DFT results

Calculations on a Hf atom (in C12H28HfO4; bonded to 4 O, and to O of the surface) of reacted Hf(OiPr)4 (split into C9H21HfO3 (on O) and C3H7O (on Si)) on amorphous SiO₂ surface with OH at an areal density of 4.1 nm⁻² (surface coverage 0.34 nm⁻²) with r2SCAN+rVV10 (remark: one small patch, and a learned potential made the glass; the surface is metastable, as it has a lower form; other products may be lower) yield a shortest bond length Hf-O of 1.91 Å, a longest bond length Hf-O of 2.47 Å, a bond length Hf-O (to the surface) of 2.02 Å and a height above the adsorbate-free surface's top heavy atom of 0.6 Å.